Computed values

Calculations on hexagonal BiHf$_4$Te$_3$ (P$\bar{6}$m2) with r²SCAN yield a calculated energy gap of 0.00 eV.

With HSE06, we obtain for tetragonal Ba$_3$TiS$_5$ (I4/mcm) a calculated energy gap of 2.21 eV.